First-principles data

| formula | space group | system | method | remark | result | observed |
|---|---|---|---|---|---|---|
| WO₂ (tungsten(IV) oxide) | P2₁/c | - | revTPSS | doubtful: it includes the strain energy of another functional's geometry | energy of formation -1.5 eV per atom | formation enthalpy -587 kJ/mol, or -2.03 eV/atom |
| B2 MgAu | - | (110)-oriented surface, film thickness 20.8 Å | GGA-PBEsol | - | density of states within about 0.2 eV of the Fermi level 0.302 states/eV per atom | - |
| CrPS₄ (chromium phosphorus tetrasulfide) | C2/m | freestanding sheet, 2-layer stack | rev-vdW-DF2 | - | electron affinity 5.3 eV | - |
| ordered Sn₀.₂₅Ge₁.₇₅C | P3m1 | P_C (site 3 of 4), dopant: P, 8.33% | GGA-PBEsol | doubtful | lattice constant c 17.80 Å | - |
| ZnSiS₃ | Cc | (010)-oriented surface, film thickness 5.6 Å | HSE06@PBE | - | electron affinity 4.4 eV | - |
| alpha-divanadium pentoxide | Pmmn | - | GGA-PBEsol | - | computed band gap 1.7 eV | band gap 2.23 eV |
| ordered W₀.₇₅Mo₀.₂₅SeTe | Pm | Ta_W (next to 4 Se, 2 Te and 2 W), 1 in every 6 substituted | r2SCAN meta-GGA | doubtful: it includes the strain energy of another functional's geometry | substitution energy -0.8 eV | - |
| 3C-aluminium nitride | - | (110)-oriented surface, film thickness 15.5 Å | r2SCAN meta-GGA | - | surface energy 2.5 J/m² | - |